In5Al3As4Sb4 (R3m, #160) by r²SCAN -> lattice constant a 4.374 Å, lattice constant c 85.71 Å, density 5.058 g/cm³, mean distance to the nearest neighbour 2.617 Å
La3TaS7 (Cmcm) by HSE06 -> computed smallest direct gap 2.074 eV
Sc2Au (I4/mmm, #139) by HSE06 (remark: doubtful: it includes the strain energy of another functional's geometry) -> energy of formation -0.53 eV/atom
Ba2Pt3AuSn4 (P-4m2, #115) by HSE06 -> volume 24.6 Å³/atom
MgSc2SiO6 (R-3, #148) by LDA -> computed smallest direct gap 4.678 eV
BaVF6 (R-3, #148) by PBEsol -> volume 13.8 Å³/atom
Sc4ZrO (C2/c), +4.5% uniaxial strain along [100] by vdW-DF3-opt2 -> density of states within about 0.4 eV of the Fermi level 1.230 states/eV per atom
CrSi (P212121, #19) by PBEsol -> density of states within about 0.2 eV of the Fermi level 1.048 states/eV per atom
Fe3B2 (P4/mbm), at 6 GPa by PBEsol+SOC -> computed band gap 0.00 eV
C12H30I4N2 (C2/m) by PBEsol (remark: doubtful) -> mean electron mass 2.09 m_e
HfTiAu2 (C2/m, #12), uniaxial ε_[100] = +3.6%, ε_⊥ = 0 by PBEsol (remark: doubtful: it relaxed to a cell whose proportions differ from the given one's by over 8%) -> density of states within about 0.2 eV of the Fermi level 0.826 states/eV per atom, spin polarisation near the Fermi level 14.86 %, largest spin moment on one atom 0.897 μB, energy relative to the unstrained cell 14.44 meV/atom, uniaxial stress, positive in tension 6.910 GPa
Ba3Be3As2PH3 (R3), +1.6% biaxial strain in the (10-10) plane by HSE06 -> computed smallest direct gap 2.644 eV, energy relative to the unstrained cell 3.466 meV/atom, mean in-plane stress, positive in tension 1.944 GPa